Computed values

r2SCAN gives KTaF6 [R-3m, rhombohedral] a threshold energy for strong absorption (10 per micrometer) of 7.095 eV, a 589 nm reflectivity of 4.054 %, a RI at 589 nm of 1.504, an optical constant k at λ = 589 nm of 0.000, a RI at 193 nm of 1.813 and an optical constant k at λ = 193 nm of 0.000.
LDA gives PbH3Cl [Cmc21, orthorhombic] (at 1 GPa) an electron effective mass m* of 0.35 m_0.
PET-MAD-S 1.6 (machine-learned potential) gives InAlWS6 [P-31c, trigonal] a stiffness matrix element C44 of 25.86 GPa, a ν (Hill average) of 0.323, a longitudinal wave speed cL in a polycrystal of 5.187 km s⁻¹, a shear sound speed (polycrystalline) of 2.655 km s⁻¹ and a θD from the mean sound velocity of 326.1 K.
r2SCAN gives Sc2SbS [Pmmn] a bulk modulus B0 of 80 GPa.
HSE06+D3(BJ) predicts that C4H3BrN2 [P21/c, monoclinic] (at 1 GPa) (remark: doubtful) has a mh* (harmonic average over directions) of 2.694 m_0.
MACE-MPA-0 (machine-learned potential) gives CaPd4O8 [R-3m, rhombohedral] an average volume per atom of 14.3 A^3/atom.
evGW0@r2SCAN predicts that NaN3 [R-3m] has a theoretical smallest valence-to-conduction band gap at the same k-point of 8.113 eV.
r2SCAN+SOC gives PtCu3 [Pm-3m, cubic] (-3% uniaxial strain along [110]) (remark: doubtful) a mean magnitude of the group velocity on the Fermi surface of 5.276 10⁵ m/s.
PBEsol gives Cs2BaPb2Te4 [C2/m, monoclinic] a theoretical smallest valence-to-conduction band gap at the same k-point of 0.856 eV.
r2SCAN+D3(BJ) predicts that LiAgAl2Se4 [I-4, tetragonal] has an enthalpy of formation of -0.99 eV per atom.
DD-PBE0 gives Mg3P2 [C2/m, monoclinic] (-1.6% biaxial strain in the (001) plane) a theoretical smallest valence-to-conduction band gap at the same k-point of 2.501 eV. Measurements on unstrained Mg3P2 (Ia-3) find a band gap of 1.6 eV (approximate value).
optB88-vdW gives tetragonal scheelite BiVO4 a theoretical bandgap energy of 2.22 eV.